Relaxed structures from a DFT study of Zn at the Σ5 (210)[001] symmetric tilt grain boundary in bcc W

They can include metastable forms and reference structures, such as a clean host or a free molecule. Learned potentials proposed many of the starting structures, and made any amorphous part.

A periodic cell (145 W and 1 Zn atoms), relaxed in r2SCAN with the first 21 atoms held:
146
Lattice="12.676 0 0 0 7.0861 0 0 0 26.4684" pbc="T T T"
W 3.169 1.642 0
W 10.769 1.749 0.143
W 0.669 1.755 0.319
W 5.544 4.136 1.034
W 2.366 4.169 1.057
W 8.754 4.179 1.052
W 11.907 4.211 1.064
W 7.132 6.47 1.429
W 4.016 6.428 1.463
W 10.299 6.393 1.517
W 0.834 6.362 1.565
W 5.504 6.362 24.903
W 2.322 6.428 25.006
W 8.715 6.393 24.951
W 11.882 6.47 25.039
W 0.794 4.136 25.435
W 3.972 4.169 25.412
W 7.107 4.211 25.404
W 10.26 4.179 25.416
W 5.669 1.755 26.15
W 8.245 1.749 26.325
W 5.565 1.444 2.298
W 8.789 1.417 2.395
W 2.385 1.397 2.486
W 11.905 1.383 2.523
W 0.803 3.533 3.139
W 3.969 3.547 3.104
W 10.341 3.545 3.121
W 7.162 3.55 3.094
W 5.573 5.703 3.704
W 8.74 5.696 3.742
W 2.4 5.682 3.764
W 11.907 5.679 3.784
W 0.815 0.696 4.529
W 3.994 0.703 4.481
W 7.153 0.707 4.457
W 10.318 0.701 4.513
W 2.398 2.838 5.237
W 5.57 2.841 5.183
W 8.739 2.841 5.207
W 11.907 2.841 5.261
W 0.816 4.971 5.916
W 3.986 4.969 5.878
W 7.155 4.973 5.87
W 10.322 4.969 5.899
W 5.57 0.008 6.578
W 8.738 0.007 6.604
W 2.402 7.085 6.624
W 11.906 7.083 6.649
W 3.984 2.122 7.33
W 7.154 2.124 7.311
W 0.814 2.12 7.353
W 10.321 2.121 7.351
W 2.403 4.249 8.012
W 11.904 4.248 8.042
W 5.568 4.252 7.971
W 8.737 4.253 7.994
W 3.982 6.391 8.713
W 7.153 6.397 8.699
W 10.333 6.387 8.746
W 0.816 6.392 8.774
W 2.402 1.396 9.501
W 5.57 1.411 9.451
W 8.734 1.405 9.472
W 11.905 1.384 9.538
W 0.819 3.54 10.127
W 10.303 3.549 10.126
W 3.998 3.551 10.105
W 7.137 3.559 10.092
W 5.563 5.711 10.712
W 8.721 5.696 10.747
W 2.466 5.683 10.808
W 11.872 5.644 10.92
W 3.907 0.695 11.705
W 7.157 0.729 11.665
W 10.391 0.662 11.75
Zn 0.771 0.606 12.131
W 5.559 2.887 12.165
W 8.7 2.916 12.17
W 2.409 2.963 12.183
W 11.882 2.987 12.194
W 7.012 5.332 12.908
W 4.443 5.352 13.1
W 9.501 5.409 13.232
W 1.926 5.322 13.345
W 12 5.294 13.546
W 0.776 2.854 14.303
W 3.917 2.905 14.282
W 7.129 2.946 14.261
W 10.316 2.888 14.287
W 5.557 0.607 14.663
W 8.655 0.642 14.691
W 2.395 0.685 14.814
W 11.825 0.711 14.853
W 7.111 5.635 15.524
W 3.89 5.66 15.64
W 0.773 5.716 15.743
W 10.29 5.682 15.72
W 5.515 3.53 16.325
W 8.708 3.533 16.333
W 2.334 3.545 16.361
W 11.874 3.558 16.373
W 7.103 1.378 16.936
W 0.766 1.41 17.038
W 3.933 1.388 16.977
W 10.279 1.402 17.005
W 5.523 6.375 17.695
W 8.682 6.381 17.717
W 2.353 6.38 17.756
W 11.862 6.385 17.773
W 3.936 4.243 18.446
W 7.107 4.243 18.418
W 0.767 4.247 18.497
W 10.276 4.245 18.474
W 2.353 2.116 19.141
W 5.523 2.114 19.108
W 8.689 2.117 19.119
W 11.858 2.118 19.155
W 3.937 7.081 19.838
W 7.106 7.079 19.814
W 0.766 0.003 19.894
W 10.274 0.001 19.866
W 2.353 4.965 20.588
W 5.523 4.964 20.552
W 8.691 4.967 20.567
W 11.86 4.968 20.601
W 3.939 2.834 21.231
W 7.106 2.836 21.206
W 0.767 2.839 21.287
W 10.271 2.836 21.261
W 5.523 0.693 21.936
W 2.344 0.699 21.987
W 8.695 0.697 21.957
W 11.86 0.706 22.011
W 3.94 5.681 22.701
W 7.107 5.675 22.681
W 10.275 5.693 22.727
W 0.766 5.702 22.765
W 5.536 3.53 23.331
W 8.674 3.544 23.347
W 2.369 3.546 23.365
W 11.853 3.549 23.377
W 7.107 1.381 23.946
W 3.953 1.397 23.983
W 10.224 1.415 24.074
W 0.774 1.444 24.173

A slab (145 W and 1 Zn atoms), relaxed in r2SCAN with the first 21 atoms held:
146
Lattice="12.676 0 0 0 7.0861 0 0 0 38.6" pbc="T T F"
W 5.509 6.376 17.733
W 2.324 6.441 17.822
W 8.72 6.402 17.778
W 11.882 6.481 17.849
W 0.792 4.147 18.247
W 3.969 4.187 18.225
W 7.107 4.219 18.223
W 10.26 4.182 18.231
W 5.672 1.766 18.973
W 8.247 1.747 19.135
W 3.168 1.678 19.284
W 10.762 1.746 19.426
W 0.662 1.762 19.589
W 5.533 4.149 20.318
W 2.357 4.187 20.337
W 8.745 4.184 20.334
W 11.898 4.22 20.34
W 4.002 6.439 20.74
W 7.122 6.482 20.714
W 0.82 6.38 20.831
W 10.286 6.406 20.784
W 2.346 4.877 6.518
W 0.798 2.866 7.138
W 3.899 2.87 7.133
W 7.088 2.751 7.177
W 10.3 2.755 7.184
W 2.351 0.79 7.729
W 5.523 0.772 7.756
W 8.691 0.796 7.752
W 11.855 0.769 7.772
W 0.777 5.672 8.373
W 3.922 5.674 8.367
W 7.098 5.749 8.439
W 10.282 5.745 8.447
W 5.528 3.579 9.104
W 8.692 3.572 9.09
W 11.852 3.579 9.119
W 2.349 3.554 9.162
W 0.759 1.422 9.841
W 3.94 1.423 9.83
W 7.113 1.43 9.849
W 10.274 1.429 9.859
W 2.348 6.384 10.521
W 5.529 6.386 10.528
W 8.694 6.386 10.509
W 11.852 6.385 10.547
W 3.941 4.271 11.248
W 7.113 4.263 11.243
W 0.759 4.271 11.264
W 10.273 4.264 11.259
W 5.518 2.144 11.947
W 2.348 2.137 11.969
W 8.696 2.139 11.955
W 11.863 2.147 11.966
W 7.109 0.011 12.648
W 0.763 0.019 12.684
W 3.929 0.015 12.655
W 10.286 0.015 12.671
W 2.348 4.991 13.387
W 5.52 4.988 13.374
W 8.696 4.993 13.375
W 11.863 4.988 13.402
W 3.934 2.86 14.047
W 7.107 2.861 14.032
W 0.768 2.862 14.086
W 10.279 2.86 14.07
W 2.341 0.715 14.796
W 5.519 0.713 14.756
W 8.702 0.715 14.777
W 11.864 0.722 14.814
W 3.936 5.701 15.517
W 7.109 5.696 15.503
W 10.28 5.71 15.537
W 0.767 5.72 15.569
W 5.536 3.549 16.151
W 2.369 3.564 16.172
W 8.675 3.563 16.161
W 11.854 3.563 16.186
W 3.954 1.412 16.801
W 7.109 1.399 16.759
W 10.23 1.432 16.882
W 0.781 1.458 16.976
W 5.547 1.456 21.584
W 8.775 1.431 21.68
W 2.373 1.413 21.763
W 11.896 1.402 21.803
W 0.793 3.549 22.412
W 3.958 3.562 22.39
W 7.148 3.559 22.376
W 10.329 3.561 22.402
W 2.392 5.701 23.046
W 5.561 5.716 22.994
W 8.723 5.708 23.026
W 11.895 5.696 23.059
W 7.14 0.72 23.748
W 0.807 0.714 23.806
W 3.987 0.715 23.763
W 10.301 0.713 23.785
W 2.392 2.859 24.517
W 5.56 2.86 24.477
W 8.724 2.859 24.495
W 11.895 2.861 24.533
W 0.806 4.985 25.186
W 3.979 4.985 25.172
W 7.14 4.982 25.159
W 10.307 4.987 25.183
W 2.398 0.016 25.906
W 5.564 0.02 25.876
W 8.716 0.02 25.891
W 11.893 0.015 25.916
W 0.807 2.143 26.627
W 3.98 2.135 26.602
W 7.141 2.14 26.598
W 10.304 2.135 26.609
W 2.391 4.272 27.312
W 5.557 4.27 27.3
W 8.725 4.27 27.306
W 11.897 4.271 27.318
W 0.806 6.38 28.021
W 3.976 6.383 28.021
W 7.14 6.38 28.003
W 10.309 6.383 28.028
W 2.387 1.423 28.746
W 5.557 1.413 28.742
W 8.726 1.413 28.747
W 11.901 1.423 28.751
W 3.974 3.548 29.409
W 7.142 3.549 29.407
W 10.311 3.547 29.413
W 0.805 3.571 29.446
W 2.398 5.71 30.152
W 5.562 5.685 30.188
W 8.722 5.686 30.19
W 11.887 5.711 30.156
W 0.804 0.751 30.836
W 3.974 0.78 30.837
W 7.143 0.753 30.828
W 10.311 0.78 30.845
W 2.404 2.86 31.469
W 5.566 2.89 31.496
W 8.717 2.892 31.5
W 11.882 2.86 31.471
W 3.962 4.89 32.068
W 7.14 4.853 32.094
W 10.325 4.892 32.07
Zn 0.807 4.965 32.203

A slab (145 W and 1 Zn atoms), relaxed in r2SCAN with the first 21 atoms held:
146
Lattice="12.676 0 0 0 7.0861 0 0 0 38.6" pbc="T T F"
W 5.509 6.376 17.733
W 2.324 6.441 17.822
W 8.72 6.402 17.778
W 11.882 6.481 17.849
W 0.792 4.147 18.247
W 3.969 4.187 18.225
W 7.107 4.219 18.223
W 10.26 4.182 18.231
W 5.672 1.766 18.973
W 8.247 1.747 19.135
W 3.168 1.678 19.284
W 10.762 1.746 19.426
W 0.662 1.762 19.589
W 5.533 4.149 20.318
W 2.357 4.187 20.337
W 8.745 4.184 20.334
W 11.898 4.22 20.34
W 4.002 6.439 20.74
W 7.122 6.482 20.714
W 0.82 6.38 20.831
W 10.286 6.406 20.784
Zn 5.471 4.954 6.438
W 2.392 4.864 6.502
W 11.916 4.911 6.497
W 3.894 2.847 7.103
W 7.074 2.81 7.145
W 0.784 2.877 7.091
W 10.348 2.888 7.127
W 2.336 0.76 7.749
W 5.538 0.752 7.719
W 8.703 0.791 7.748
W 11.848 0.763 7.731
W 0.759 5.677 8.384
W 3.901 5.7 8.423
W 7.144 5.73 8.399
W 10.273 5.692 8.38
W 5.526 3.558 9.111
W 8.692 3.579 9.099
W 2.352 3.542 9.169
W 11.863 3.547 9.157
W 0.768 1.407 9.834
W 3.946 1.418 9.823
W 7.115 1.42 9.826
W 10.269 1.423 9.831
W 5.534 6.38 10.521
W 8.696 6.382 10.529
W 11.854 6.381 10.544
W 2.354 6.381 10.567
W 7.112 4.266 11.24
W 0.768 4.271 11.272
W 3.943 4.268 11.253
W 10.271 4.269 11.254
W 5.525 2.137 11.938
W 8.697 2.142 11.944
W 2.349 2.135 11.969
W 11.863 2.137 11.969
W 7.112 0.009 12.643
W 0.764 0.019 12.691
W 3.931 0.013 12.656
W 10.285 0.016 12.67
W 2.349 4.981 13.397
W 5.523 4.985 13.371
W 8.696 4.987 13.381
W 11.862 4.985 13.4
W 3.938 2.855 14.048
W 7.111 2.858 14.028
W 0.768 2.858 14.089
W 10.279 2.858 14.067
W 2.342 0.712 14.799
W 5.522 0.711 14.758
W 8.703 0.714 14.774
W 11.864 0.718 14.817
W 3.938 5.698 15.516
W 7.11 5.695 15.503
W 10.28 5.708 15.537
W 0.767 5.716 15.57
W 5.537 3.549 16.15
W 2.37 3.558 16.176
W 8.675 3.56 16.162
W 11.854 3.561 16.184
W 3.956 1.411 16.802
W 7.111 1.399 16.758
W 10.229 1.43 16.882
W 0.779 1.455 16.979
W 5.547 1.459 21.586
W 8.774 1.434 21.68
W 2.374 1.415 21.763
W 11.896 1.403 21.803
W 0.793 3.549 22.411
W 3.958 3.568 22.394
W 7.148 3.562 22.375
W 10.328 3.566 22.406
W 2.392 5.703 23.047
W 5.561 5.721 22.995
W 8.723 5.712 23.026
W 11.894 5.698 23.06
W 0.807 0.716 23.809
W 3.987 0.717 23.762
W 7.14 0.724 23.751
W 10.302 0.715 23.784
W 2.392 2.861 24.519
W 5.56 2.863 24.477
W 8.725 2.863 24.495
W 11.895 2.864 24.534
W 0.806 4.988 25.182
W 3.978 4.994 25.18
W 7.14 4.986 25.153
W 10.307 4.995 25.19
W 2.396 0.017 25.909
W 5.564 0.021 25.879
W 8.716 0.02 25.894
W 11.895 0.016 25.918
W 0.807 2.148 26.62
W 3.979 2.133 26.597
W 10.306 2.133 26.604
W 7.141 2.15 26.601
W 2.392 4.274 27.313
W 5.561 4.273 27.297
W 8.722 4.274 27.303
W 11.896 4.273 27.32
W 0.806 6.388 28.015
W 7.141 6.386 27.996
W 3.978 6.389 28.05
W 10.308 6.389 28.058
W 2.388 1.425 28.738
W 5.564 1.424 28.727
W 8.718 1.425 28.732
W 11.9 1.425 28.743
W 0.806 3.59 29.443
W 3.976 3.554 29.398
W 7.143 3.589 29.43
W 10.309 3.552 29.403
W 2.396 5.697 30.184
W 5.556 5.694 30.178
W 8.729 5.695 30.181
W 11.891 5.696 30.188
W 0.805 0.776 30.804
W 3.975 0.818 30.849
W 7.143 0.773 30.788
W 10.311 0.817 30.856
W 2.41 2.87 31.44
W 5.546 2.868 31.436
W 8.739 2.867 31.439
W 11.878 2.87 31.443
W 3.981 4.887 32.028
W 10.307 4.886 32.031

A slab (146 W and 1 Zn atoms), relaxed in r2SCAN with the first 21 atoms held:
147
Lattice="12.676 0 0 0 7.0861 0 0 0 38.6" pbc="T T F"
W 5.509 6.376 17.733
W 2.324 6.441 17.822
W 8.72 6.402 17.778
W 11.882 6.481 17.849
W 0.792 4.147 18.247
W 3.969 4.187 18.225
W 7.107 4.219 18.223
W 10.26 4.182 18.231
W 5.672 1.766 18.973
W 8.247 1.747 19.135
W 3.168 1.678 19.284
W 10.762 1.746 19.426
W 0.662 1.762 19.589
W 5.533 4.149 20.318
W 2.357 4.187 20.337
W 8.745 4.184 20.334
W 11.898 4.22 20.34
W 4.002 6.439 20.74
W 7.122 6.482 20.714
W 0.82 6.38 20.831
W 10.286 6.406 20.784
W 2.315 4.888 6.497
W 11.898 4.888 6.498
W 0.769 2.865 7.104
W 3.87 2.883 7.123
W 10.345 2.882 7.125
W 7.111 2.752 7.166
W 2.37 0.748 7.742
W 11.846 0.749 7.747
W 5.527 0.805 7.741
W 8.692 0.804 7.744
W 0.769 5.675 8.385
W 3.94 5.683 8.372
W 10.276 5.683 8.376
W 7.108 5.753 8.456
W 5.527 3.577 9.097
W 8.69 3.576 9.101
W 2.354 3.545 9.158
W 11.861 3.546 9.161
W 0.769 1.399 9.836
W 3.948 1.422 9.826
W 7.11 1.432 9.847
W 10.268 1.422 9.831
W 5.532 6.384 10.514
W 8.687 6.383 10.517
W 2.364 6.379 10.55
W 11.85 6.38 10.556
W 3.946 4.267 11.245
W 0.768 4.272 11.271
W 7.11 4.261 11.251
W 10.27 4.267 11.254
W 5.522 2.139 11.943
W 8.697 2.14 11.949
W 2.348 2.136 11.965
W 11.866 2.138 11.97
W 7.112 0.01 12.647
W 0.766 0.018 12.688
W 3.929 0.013 12.656
W 10.286 0.016 12.669
W 2.349 4.983 13.395
W 5.522 4.988 13.37
W 8.697 4.989 13.38
W 11.864 4.984 13.402
W 3.936 2.858 14.046
W 7.109 2.859 14.032
W 0.768 2.858 14.088
W 10.279 2.859 14.067
W 2.342 0.714 14.797
W 5.521 0.712 14.758
W 8.703 0.714 14.775
W 11.864 0.719 14.816
W 3.937 5.699 15.517
W 7.11 5.695 15.503
W 10.28 5.708 15.538
W 0.767 5.717 15.569
W 5.537 3.55 16.15
W 2.37 3.559 16.175
W 8.675 3.561 16.162
W 11.854 3.561 16.184
W 3.955 1.411 16.801
W 7.11 1.399 16.758
W 10.23 1.431 16.883
W 0.779 1.456 16.979
W 5.547 1.455 21.584
W 8.774 1.43 21.678
W 2.374 1.412 21.763
W 11.896 1.401 21.803
W 0.793 3.548 22.412
W 3.958 3.561 22.39
W 7.148 3.558 22.376
W 10.329 3.56 22.402
W 2.392 5.699 23.045
W 5.561 5.715 22.994
W 8.723 5.707 23.025
W 11.894 5.695 23.059
W 7.14 0.718 23.748
W 0.807 0.712 23.806
W 3.987 0.713 23.763
W 10.301 0.711 23.785
W 2.392 2.857 24.517
W 5.56 2.857 24.477
W 8.724 2.857 24.495
W 11.895 2.859 24.533
W 0.806 4.983 25.186
W 3.979 4.983 25.172
W 7.14 4.98 25.158
W 10.306 4.985 25.183
W 2.398 0.013 25.906
W 5.564 0.018 25.876
W 8.716 0.017 25.891
W 11.893 0.012 25.916
W 0.806 2.14 26.626
W 3.98 2.132 26.602
W 7.141 2.137 26.598
W 10.304 2.132 26.609
W 2.391 4.268 27.311
W 5.557 4.266 27.3
W 8.725 4.267 27.306
W 11.897 4.268 27.318
W 0.806 6.377 28.02
W 3.976 6.379 28.02
W 7.14 6.377 28.004
W 10.309 6.38 28.028
W 2.387 1.42 28.745
W 5.557 1.409 28.741
W 8.726 1.409 28.746
W 11.901 1.42 28.75
W 3.974 3.544 29.408
W 7.142 3.544 29.407
W 10.311 3.543 29.412
W 0.805 3.567 29.446
W 2.398 5.706 30.152
W 5.561 5.681 30.188
W 8.723 5.681 30.191
W 11.887 5.707 30.156
W 0.803 0.748 30.834
W 7.143 0.747 30.829
W 3.974 0.776 30.837
W 10.311 0.777 30.844
W 2.405 2.856 31.469
W 5.566 2.885 31.495
W 8.718 2.886 31.499
W 11.882 2.856 31.472
W 7.14 4.848 32.093
W 3.96 4.884 32.069
W 10.326 4.885 32.071
Zn 0.807 4.961 32.203
